Calculations on Kurrol's salt (NaPO<sub>3</sub>) (No. 14) with DFT-r2SCAN yield a voltage for the loosest Na atom of 6.04 V, a volume that the loosest Na atom takes up of -2.4 Å³, a binding energy of the loosest Na atom of 6.04 eV, a change of the cell's net moment with one Na atom removed of 1 μB and a voltage at which the first Na leaves of 6.04 V.